*BH2OC(CF3)(CHC(CF3)(O)) dissociation to *hfac + *BH2 on Ru(0001), hfac: hexafluoroacetylacetonate by rev-vdW-DF2 (remark: this method missed its lab check) => activation barrier from the adsorbed reactant 0.72 eV, energy of the transition state relative to the gas-phase reactant -2.47 eV